Computed values

Pd5Ag intermetallic (P4/mmm) by LDA (VWN) → calculated band gap 0.00 eV
HfTaAl2 intermetallic (Cmmm), on the lattice of TiTaAl2 by PBEsol → density of states within about 0.2 eV of the Fermi level 0.532 states/eV per atom, mean Fermi velocity 5.208 10⁵ m/s, Drude plasma energy (mean over directions) 5.910 eV, resistivity times mean free path, ρλ (mean over directions) 9.415 10⁻¹⁶ Ω m²
LaFClI (R3m), +1.5% biaxial strain in the (0001) plane by rVV10 → lowest optical phonon at the zone centre (negative if imaginary) 75.32 cm⁻¹
GaSnSb (P-3m1), -3% uniaxial strain along [1-100] by OFR2 → volume 30.2 Å³/atom
LaAgSn intermetallic (P6_3mc) by HSE06 → density of states within about 0.2 eV of the Fermi level 0.128 states/eV per atom
Ti2Nb3 intermetallic (R-3m), on the lattice of Ti2W3 by TPSS → density of states within about 0.2 eV of the Fermi level 1.431 states/eV per atom
calcium lithium zinc phosphide (Ca3Li2Zn2P4) (P-3m1) by HSE06 → volume 19.2 Å³/atom
Sr3ZnGe3Si2 (P-62m) by revTPSS → volume 23.0 Å³/atom